Computed values

* TaMo2N3 (space group C2/m): r2SCAN ΔE_f -0.6 eV atom⁻¹
* CoFe3In3HfO12 (space group P6_3mc, #186): r²SCAN+U (remark: the magnetic order is undecided) magnetic moment 0.0 μ_B/atom